Within r²SCAN, VW2Mo2 (R-3m) is found to have a formation energy of -0.09 eV per atom.
Within r²SCAN, Zr2PtAl2 (P4/mbm) is found to have a formation energy of -0.86 eV per atom.
CsAcTiO4 (P2_1/m) was studied in r²SCAN, where its formation energy equals -3.13 eV per atom.
Within r2SCAN+rVV10, Rb2LiGaSb2 (Ibam) is found to have a formation energy of -0.60 eV per atom.
Within r2SCAN+rVV10, C7H3N3O4 (Pbcn) is found to have a formation energy of 0.01 eV per atom.
Rb3BiNp2Se6 (C2/m) was studied in r2SCAN+rVV10, where its formation energy equals -1.50 eV per atom.
Within r²SCAN, Ba2AcPaN4 (P2/m) is found to have a formation energy of -1.27 eV per atom.
CsKZnSn (P2_1/m) was studied in r²SCAN, where its formation energy equals -0.26 eV per atom.
Within r²SCAN, DyPd2Ge2 (I4/mmm) is found to have a formation energy of -0.84 eV per atom.
Rb3Ag2F6 (I4/mmm) was studied in r²SCAN, where its formation energy equals -2.19 eV per atom.
Hf2Sb3Te (Cm) was studied in r2SCAN+rVV10, where its formation energy equals -0.60 eV per atom.
CsSb4O6I (P6/mmm) was studied in r2SCAN+rVV10, where its formation energy equals -1.47 eV per atom.